Computed values

DFT-r2SCAN predicts that N5Nb3TaV (space group No. 160) (at 8 GPa) has a volumetric change of -2.378 %. DFT-PBEsol gives AgAu4Pd (space group P-6m2) (at 3 GPa) a volumetric change of -1.774 %. DFT-PBE predicts that O5Ta2 (space group No. 59) (at 3 GPa) has a volumetric change of -1.497 %. DFT-PBEsol gives Cu4S4Ti (space group No. 121) (at 5 GPa) a volumetric change of -4.689 %. DFT-r2SCAN gives ordered W0.5Mo0.5O3 (space group No. 123) (at 16 GPa) a volumetric change of -5.641 %. rev-vdW-DF2 predicts that ordered Si2.5Sn0.5C2 (space group No. 160) (at 1.5 GPa) has a volumetric change of -1.396 %. DFT-PBE gives ordered InP0.5Sb0.5 (space group No. 160) (at 4 GPa) a volumetric change of -7.195 %. rev-vdW-DF2 gives BInN2 (space group No. 155) (at 4 GPa) a volumetric change of -6.492 %. DFT-PBE predicts that BaN2Na4 (space group No. 141) (at 2 GPa) has a volumetric change of -5.487 %. DFT-PBE gives C2HfTa (space group No. 123) (at 15 GPa) a volumetric change of -4.708 %. PBE+D3(BJ) predicts that CdCu2O4Sn (space group No. 164) (at 2 GPa) has a volumetric change of -3.453 %. DFT-PBE gives α-LiAlO2 (space group R-3m) (at 3 GPa) a volumetric change of -2.074 %. DFT-PBE gives BLiS2 (space group No. 160) (at 4 GPa) a volumetric change of -5.808 %. DFT-PBEsol predicts that HfNbO4 (space group No. 115) (at 20 GPa) has a volumetric change of -7.824 %. DFT-PBEsol gives HfZr2TiSe8 (space group R3m) (at 2 GPa) a volumetric change of -2.375 %. DFT-PBE gives AsGaIn2Sb2 (space group No. 156) (at 4.5 GPa) a volumetric change of -8.283 %. DFT (LDA) gives Ca2MnO6Ti (space group No. 123) (at 12 GPa) (remark: not the ground state) a volumetric change of -5.004 %. DFT-r2SCAN predicts that K2ZrMoO6 (space group P4/mmm) (at 8 GPa) has a volumetric change of -4.359 %. DFT-PBEsol predicts that HgPbSeTe (space group No. 123) (at 2 GPa) has a volumetric change of -3.566 %. DFT-PBEsol gives LaYAl2O6 (space group I-42m) (at 12 GPa) a volumetric change of -5.081 %. DFT-PBEsol gives Ga4Sn3Pb (space group I-42m) (at 1.5 GPa) a volumetric change of -2.615 %. DFT-PBE gives Ni3Cu3Sn2 (space group R-3m) (at 4 GPa) a volumetric change of -2.678 %. DFT-PBEsol gives CoNiRuSi6 (space group No. 107) (at 4.5 GPa) a volumetric change of -2.369 %. DFT-PBEsol predicts that ordered CdS0.5Se0.5 (space group No. 156) (at 2 GPa) has a volumetric change of -3.214 %.